{"formula": "Po3Bi2", "case": "nanosheet", "xc": "LDA", "ionisation energy [eV]": 5.05}
{"formula": "HgSnSe2", "case": "nanosheet", "xc": "r²SCAN+D3(BJ)", "remark": "doubtful", "ionisation energy [eV]": 4.86}
{"formula": "VSe2H", "case": "sheet, two layers, parallel, Se over Se", "xc": "r2SCAN", "ionisation energy [eV]": 5.88}
{"formula": "PbAt2", "case": "nanosheet, 180°-twisted bilayer, At-on-At stacking", "xc": "LDA", "ionisation energy [eV]": 5.96}
{"formula": "MgSnSi2O6", "case": "sheet, two layers, parallel, Sn over Si", "xc": "rev-vdW-DF2", "remark": "doubtful", "ionisation energy [eV]": 4.35}
{"formula": "SnAt2", "case": "sheet, two layers, turned 180°, At over At", "xc": "MGGAC", "ionisation energy [eV]": 5.56}
{"formula": "LaFI2", "case": "nanosheet, bilayer, 0° twist, I atop I", "xc": "r2SCAN", "ionisation energy [eV]": 6.78}
{"formula": "AlGaSeS", "case": "nanosheet, bilayer, parallel stacking, Se over S", "xc": "rVV10", "remark": "doubtful", "ionisation energy [eV]": 5.18}